DFT results

| compound | symmetry | case | method | remark | result |
|---|---|---|---|---|---|
| Pd2Te3 | R-3 | - | DFT (LDA) | - | density of states within about 0.2 eV of the Fermi level 0.514 states/eV per atom |
| Ti2V2CN3 | Cmmm | - | DFT (PBEsol) | - | volume 9 Å³/atom |
| BaCaSeTe | R3m | - | DFT (PBEsol) | - | theoretical band gap 1.4 eV |
| β′-MoO3 | P21/c | at 4.5 GPa | DFT (r2SCAN) | doubtful | electron effective mass 0.64 m_e |